Computed values

At the r²SCAN+rVV10 level, triclinic C14H24Ag2F4O4S4 [P-1] shows a m_e* (11° from [001]) of 4.1 m_e, an electron effective mass at 13° from the normal to the bc plane of 13 m_e and an electron effective mass m* along a direction tilted 10° from the reciprocal axis b* of 25 m_e. At the r²SCAN level, BaSnN2 [I-42d] shows an ab-plane effective electron mass of 0.36 m_e and an electron effective mass m_e* along the c direction of 0.29 m_e. At the r²SCAN+rVV10 level, YMnInS3 [Pnma] shows an electron effective mass m_e* along the c direction of 1.3 m_e, an electron effective mass m_e* along the b direction of 2.0 m_e and an electron m* (∥ a) of 3.6 m_e. At the r²SCAN level, BaHgP2O7 [P-1] shows an electron effective mass at 4° from the normal to the bc plane of 0.40 m_e, an electron effective mass m_e* (4° off the b-axis) of 0.70 m_e and an effective mass of electrons along the ab-plane normal of 1.6 m_e. At the r²SCAN level, monoclinic Be2 F8 Sr1 Zn1 [C2/m] shows an electron effective mass m_e* along the b direction of 0.60 m_e, an electron effective mass along [101] of 0.62 m_e and a m_e* (4° from [10−1]) of 0.63 m_e. At the r²SCAN+rVV10 level, monoclinic Bi2 Cs2 Pa1 S6 [C2/m] shows an electron effective mass at 3° from the a axis of 0.71 m_e, an electron effective mass m_e* along the b direction of 0.93 m_e and an electron effective mass at 3° from c* of 14 m_e. At the r²SCAN level, monoclinic O8 Pb3 Sr2 [C2/m] shows an electron effective mass m_e* along the b direction of 0.35 m_e, a m_e* (16° from [10−1]) of 0.40 m_e and a m_e* (26° from [101]) of 0.42 m_e. According to r²SCAN+rVV10, BaTh2S5 [P21/c] has a m_e* (5° from [10−1]) of 0.81 m_e, an electron effective mass m_e* along the b direction of 0.86 m_e and a m_e* (14° from [101]) of 1.0 m_e. According to r²SCAN+rVV10, C6H4N2O6 [P21/c] has an electron effective mass m_e* along the b direction of 5.4 m_e and a m_e* (12° from [001]) of 29 m_e. According to r²SCAN+rVV10, tetragonal Bi1 O1 P1 Sr4 [I4mm] has an ab-plane effective electron mass of 0.22 m_e and an electron effective mass m_e* along the c direction of 1.0 m_e. According to r²SCAN+rVV10, Sn(NH2)2F2 [C2/m] has an electron effective mass m_e* along the b direction of 0.29 m_e, an electron effective mass at 21° from the normal to the bc plane of 0.47 m_e and a m_e* (21° from [001]) of 0.58 m_e. At the r²SCAN level, triclinic Ba1 F8 Mg1 Zn2 [P-1] shows an electron effective mass m_e* (23° off the b-axis) of 0.53 m_e, a m_e* (11° from [1−1−1]) of 0.57 m_e and a m_e* (23° from [101]) of 0.59 m_e. According to r²SCAN+rVV10, YAgCdCl6 [P-31c] has an ab-plane effective electron mass of 0.42 m_e and an electron effective mass m_e* along the c direction of 0.51 m_e. At the r²SCAN level, Y2TeO6 [P321] shows an ab-plane effective electron mass of 0.80 m_e and an electron effective mass m_e* along the c direction of 1.0 m_e. At the r²SCAN+rVV10 level, In3AsTe3 [Cm] shows an electron effective mass m_e* along the b direction of 0.057 m_e, a m_e* (2° from [001]) of 0.094 m_e and an electron effective mass at 2° from the normal to the bc plane of 0.12 m_e. According to r²SCAN, rhombohedral F30 Se1 Sr7 Y6 [R-3] has an ab-plane effective electron mass of 18 m_e. At the r²SCAN+rVV10 level, triclinic C28H34N4 [P-1] shows a m_e* (16° from [01−1]) of 4.1 m_e, an electron effective mass at 9° from the a axis of 5.5 m_e and a m_e* (9° from [011]) of 23 m_e. According to r²SCAN+rVV10, triclinic C16H10F2O3 [P-1] has an electron m* (∥ a) of 2.5 m_e, a m_e* (15° from [011]) of 7.7 m_e and a m_e* (8° from [01−1]) of 30 m_e. At the r²SCAN level, monoclinic Ag1 Bi3 O6 [P2/m] shows an electron effective mass m_e* along the b direction of 1.2 m_e, an electron effective mass at 9° from the a axis of 1.5 m_e and an electron effective mass at 9° from c* of 6.1 m_e. At the r²SCAN level, monoclinic Ir3 Mg1 Sb3 V2 [Cc] shows an electron effective mass at 16° from c* of 0.88 m_e, an electron effective mass m_e* along the b direction of 1.0 m_e and an electron effective mass at 16° from the a axis of 1.4 m_e. According to r²SCAN+rVV10, AuBS2 [C2/c] has a m_e* (5° from [10−1]) of 0.88 m_e, an electron effective mass m_e* along the b direction of 1.7 m_e and a m_e* (14° from [101]) of 2.5 m_e. At the r²SCAN+U level, orthorhombic Cs1 F6 Mg1 Mo1 [Imma] shows an electron effective mass m_e* along the b direction of 0.63 m_e, an electron m* (∥ a) of 4.7 m_e and an electron effective mass m_e* along the c direction of 11 m_e. At the r²SCAN level, monoclinic Am1 O6 Sb1 Sr2 [P2_1/c] shows an electron effective mass m_e* along the b direction of 5.1 m_e, an electron effective mass at 17° from the a axis of 16 m_e and an electron effective mass at 17° from c* of 21 m_e. According to r²SCAN+rVV10, monoclinic Na3 Sb2 Sc1 Se6 [C2/m] has an electron m* (∥ a) of 0.34 m_e, an electron effective mass m_e* along the b direction of 0.35 m_e and an effective mass of electrons along the ab-plane normal of 10 m_e. At the r²SCAN level, trigonal Cr1 La1 O6 Po1 [P-31c] shows an ab-plane effective electron mass of 4.3 m_e and an electron effective mass m_e* along the c direction of 3.5 m_e. According to r²SCAN, monoclinic Ca2 In1 Nb1 O6 [P2_1/c] has a m_e* (14° from [001]) of 0.82 m_e, an electron effective mass m_e* along the b direction of 0.97 m_e and an electron effective mass at 14° from the normal to the bc plane of 1.6 m_e. According to r²SCAN+U, monoclinic Ag1 Cr1 F5 [C2/m] has an electron effective mass m_e* along the b direction of 0.81 m_e, an electron effective mass at 4° from the a axis of 2.9 m_e and an electron effective mass at 4° from c* of 40 m_e. According to r²SCAN, triclinic Na2 Nb4 O19 Se4 [P-1] has a m_e* (3° from [001]) of 1.2 m_e, an electron effective mass at 9° from the a axis of 6.7 m_e and an electron effective mass m* along a direction tilted 10° from the reciprocal axis b* of 13 m_e. According to r²SCAN, Ca2RhRuO6 [P21/c] has a m_e* (21° from [101]) of 0.45 m_e, an electron effective mass m_e* along the b direction of 0.54 m_e and a m_e* (14° from [10−1]) of 0.59 m_e. According to r²SCAN+rVV10, rhombohedral Bi1 S6 Y3 [R-3] has an ab-plane effective electron mass of 1.6 m_e and an electron effective mass m_e* along the c direction of 0.54 m_e. According to r²SCAN+U, rhombohedral Co2 O8 P2 Ra1 [R-3] has an ab-plane effective electron mass of 4.3 m_e. According to r²SCAN+rVV10, Li2BaSnTe4 [I-42m] has an ab-plane effective electron mass of 0.36 m_e and an electron effective mass m_e* along the c direction of 0.29 m_e.